{"compound": "GeSi3O8", "space_group": "C2", "system": "-1% biaxial strain in the (001) plane", "method": "DFT (PBEsol)", "longest center-to-vertex distance in the O coordination polyhedron [Å]": 1.761, "εzz (z normal to the (001) plane) [%]": -0.029}
{"compound": "rhombohedral Li2ZrMoO6", "space_group": "R-3, no. 148", "method": "HSE06@PBE", "calculated lowest direct band-gap energy E_dir [eV]": 4.257}
{"compound": "monoclinic ordered Hf0.5Zr1.5CN", "space_group": "Cm, no. 8", "method": "PET-MAD-S 1.6 (machine-learned potential)", "remark": "without LO-TO splitting", "highest optical phonon frequency at Γ [cm-1]": 606}
{"compound": "trigonal AuScSe2", "space_group": "P3m1, no. 156", "method": "DFT (PBEsol)", "remark": "doubtful", "volume [Å³/atom]": 24.6}
{"compound": "orthorhombic InGa2P2As", "space_group": "Imm2, no. 44", "method": "GFN1-xTB (tight binding)", "volume [Å³/atom]": 23.7}
{"compound": "orthorhombic WMo2Si6", "space_group": "C222, no. 21", "method": "DFT (r2SCAN)", "formation energy per atom [eV/atom]": -0.37}
{"compound": "CaMnO3", "space_group": "Pm-3m", "system": "at 7.5 GPa", "measured": "CaMnO3 (perovskite, Pnma) at ambient pressure: ordered moment = 2.6 μB (for Mn, neutron diffraction)", "method": "DFT (PBE)", "maximum local spin moment [Bohr magnetons]": 2.597}
{"compound": "orthorhombic ordered In0.75Al0.125Ga0.125S", "space_group": "Amm2, no. 38", "system": "(010) plane strained biaxially by -2.4%", "method": "DFT (PBE)", "strain energy [meV per atom]": 5.234, "direction-averaged in-plane stress σip (positive for tension) [GPa]": -1.272}